First-principles data

hcp V in P63/mmc was studied in MEAM (force field) (remark: doubtful: it relaxed to a cell whose proportions differ from the given one's by over 8%), where its total energy with respect to the body-centered cubic phase equals 66.29 meV/atom.
Within WC, orthorhombic Rb in #70 (remark: doubtful: it includes the strain energy of another functional's geometry) is found to have a total energy with respect to the body-centered cubic phase of 57.91 meV/atom.